Computed values

Task: estimate the AM05 result for Pb₅S₂Se₂Te in R3m, rhombohedral (ε_[0001] = -1%, uniaxial).
Answer: mean atomic volume 28.3 A^3/atom

Task: estimate the PBEsol result for MnP₄Ru in P2/m, monoclinic.
Answer: mean atomic volume 13.6 A^3/atom